{"compound": "Pd", "space_group": "Im-3m", "method": "MEAM (force field)", "structural energy difference ΔE relative to the fcc phase [meV per atom]": 169.5}
{"compound": "aluminum (Al)", "system": "initial structure: I4/mmm", "method": "PW91", "remark": "doubtful: it includes the strain energy of another functional's geometry", "structural energy difference ΔE relative to the fcc phase [meV per atom]": -6.00}
{"compound": "hcp Pt", "space_group": "P63/mmc", "method": "PBEsol", "remark": "doubtful: it includes the strain energy of another functional's geometry", "structural energy difference ΔE relative to the fcc phase [meV per atom]": 63.89}
{"compound": "hcp silver", "space_group": "No. 194", "method": "PBE", "remark": "doubtful: it includes the strain energy of another functional's geometry", "structural energy difference ΔE relative to the fcc phase [meV per atom]": -1.11}
{"compound": "hcp Ir", "space_group": "P63/mmc", "method": "LDA", "remark": "doubtful: it includes the strain energy of another functional's geometry", "structural energy difference ΔE relative to the fcc phase [meV per atom]": 82.37}
{"compound": "nickel (Ni)", "space_group": "No. 191", "method": "r2SCAN", "remark": "doubtful: it includes the strain energy of another functional's geometry", "structural energy difference ΔE relative to the fcc phase [meV per atom]": 138.2}
{"compound": "4H-Cu", "space_group": "P63/mmc", "method": "MEAM (force field)", "structural energy difference ΔE relative to the fcc phase [meV per atom]": 3.73}
{"compound": "strontium (Sr)", "space_group": "No. 12", "method": "r2SCAN", "structural energy difference ΔE relative to the fcc phase [meV per atom]": 2.63, "Poisson's ratio from the Hill-averaged bulk and shear moduli": 0.290, "polycrystalline longitudinal sound velocity [km s⁻¹]": 2.847, "polycrystalline shear wave velocity [km s⁻¹]": 1.548, "elastic Debye temperature θ_D [K]": 133.6, "lab value": "Sr (Fm-3m): transverse speed of sound 1520 m/s, Debye temperature 148 K (calorimetric, low temperature); Sr (fcc, Fm-3m): Poisson's ratio 0.28 (polycrystal, derived from measured elastic moduli); Sr (α (Cu type, fcc), Fm-3m): longitudinal speed of sound 2780 m/s, or 2.78 km/s"}
{"compound": "cerium (Ce)", "space_group": "No. 63", "method": "PET-OMat-S (machine-learned potential)", "structural energy difference ΔE relative to the fcc phase [meV per atom]": 48.51}